wurtzite AlN (P63mc), K on Al's site, charge +1, spin 3/2, about C3v symmetry / DD-PBE0 on HSE06 geometries (remark: a state with opposed spins is lower; the ground state is unsure) / net spin on all the Al atoms 0.01 electrons / net spin on all the K atoms 0.13 electrons / net spin on all the N atoms 2.86 electrons
gaseous RuOCl2, name: dichlorooxoruthenium / binary-encounter-Bethe (BEB) theory on Hartree-Fock orbitals with an ωB97M-V threshold (remark: not checked against measurements; a ground state's spin is unsure) / electron-impact ionization rate coefficient (Maxwellian electrons, kT = 2 eV) 1.8e-16 m³/s
hydrogen interstitial (H_i) in amorphous In-Ta oxide with In:Ta = 5:1, charge state -1, H forms a hydroxyl on an O with two In neighbours (2.10, 2.10 Å), nearest other O 1.82 Å from H / DFT-r2SCAN (remark: a learned potential made the glass; this method's wavenumbers just missed their lab check) / harmonic O-H stretch wavenumber 3301 cm-1 / O-H bond length 0.985 Å / Bader charge of H 0.63 e
non-crystalline In–Ga–Zn oxide with [In]:[Ga]:[Zn] = 3:2:1, In atom (bonded to 5 O; to 6 O without the defect; 2.40 Å from the defect) at an O vacancy holding one H (charge -1; as H on metal; the missing O was bonded to 1 In, 1 Ga and 2 Zn; nearest metals Ga at 1.8 Å, Zn at 2.1 Å, In at 2.4 Å, Zn at 2.7 Å and Ga at 3.2 Å) / DFT-r2SCAN (remark: not checked against measurements; a learned potential made the glass; it may ionize in a larger cell; metals trap two of the electrons, and in HSE06 such forms are almost never as stable as charge +1; without the cell's charged background, about 0.2 eV higher per unit of positive charge; with the core hole its sign may differ) / initial-state In 1s binding-energy shift (relative to its element's mean in the defect-free film) 0.25 eV / initial-state In 1s binding-energy shift (relative to the same atom without the defect) 0.55 eV
dissociative step AlH → Al + H with all species adsorbed on Al/Ru-terminated RuAl(110) / rev-vdW-DF2 (remark: this method puts whole depositions too far uphill) / reaction energy (each species adsorbed separately) -0.24 eV
chlorine interstitial (Cl_i) in amorphous In-Ga oxide with In:Ga = 1:1 / HISS (remark: a learned potential made the glass; not checked against measurements; a lower hop is often missed; one hop doesn't show how mobile it is) / standard deviation over sites of the lowest single-hop barrier (charge -1, Cl moves to another place) 0.67 eV
4H-SiC, nitrogen-vacancy pair (N_C–V_C), C h site and C k site, spin polarization 0 μB at q=+1, 1 μB at q=0, metastable atomic arrangement at q=+1 / HISS + one-dimensional multiphonon theory with HSE06 coupling (remark: from an extrapolated curve; other routes probably dominate; such values missed their lab check badly, and real capture can be far faster) / direct multiphonon capture cross-section at 300 K (electron capture at charge +1) 4.1e-20 cm²
Si on Sn's site in free-standing monolayer SnO / DFT-HSE06 (remark: an unsure charge correction; such values missed their lab check) / transition level above valence band (+2/+1) 1.66 eV / transition level below conduction band (+2/+1) 2.33 eV / transition level relative to the vacuum level (+2/+1) -4.44 eV
the aqueous cleavage of the Si-H bond of SiH(SiH3)(OH)-H (a cluster model of silicon) by HF2⁻, 3 further explicit waters, etchant at 1 mol/L, associative path / PBE0-D3(BJ)/SMD//B3LYP-D4 (remark: this method missed its lab check) / Gibbs energy of the reactant complex relative to the separated reactants (25 °C) 18.6 kJ/mol / Gibbs energy of the first transition state relative to the separated reactants (Si-F forms, 25 °C) 58.0 kJ/mol / Gibbs energy of the intermediate relative to the separated reactants (adduct, 25 °C) 33.8 kJ/mol / Gibbs energy of the second transition state relative to the separated reactants (Si-H breaks and H transfer, 25 °C) 48.4 kJ/mol / Gibbs energy of the product complex relative to the separated reactants (25 °C) -66.0 kJ/mol
InAs (F-43m), under a constant hydrostatic pressure of 8 GPa, in tension along [111], other stresses relaxed, stress and strain counted from the hydrostatic state / DFT-r2SCAN / stiffness of the softest long-wavelength acoustic wave (at 20% tensile strain) 3.8 GPa
non-crystalline In–Ga–Zn oxide with [In]:[Ga]:[Zn] = 5:1:3, In atom (neighbours O at 2.10, 2.10, 2.11, 2.16 and 2.45 Å; nearest metal In at 3.09 Å; 4.9 Å from the defect) at an O vacancy holding one H (charge 0; as H on metal; the missing O was bonded to 1 Ga and 2 Zn; nearest metals Zn at 1.6 Å, Zn at 2.0 Å, Ga at 2.3 Å, In at 3.1 Å and Ga at 3.4 Å) / HSE06 on r²SCAN geometries (remark: not checked against measurements; a learned potential made the glass; it may ionize in a larger cell; this method's Ga and In couplings were 30 to 70% too small in two measured radicals; the isotropic part lacks core polarization; this form is never the stable one in HSE06) / isotropic ¹¹⁵In hyperfine coupling 208 MHz / principal ¹¹⁵In hyperfine value (smallest in size) 198 MHz / principal ¹¹⁵In hyperfine value (middle in size) 200 MHz / principal ¹¹⁵In hyperfine value (largest in size) 225 MHz
zircon-type HfSiO4, boron-hydrogen pair (B_Si–H_i), charge -1, spin 1/2, about C1 symmetry, nucleus: O with 1 B at 1.44 Å and 2 Hf at 2.12 to 2.26 Å, 1.44 Å from the atom with the most spin / r²SCAN on HSE06 geometries (remark: this charge is never the stable one; in a test radical the isotropic part was over 25% off the all-electron value) / isotropic ¹⁷O hyperfine coupling a -44.2 MHz / axial ¹⁷O hyperfine coupling b (A∥ = a + 2b) -6.27 MHz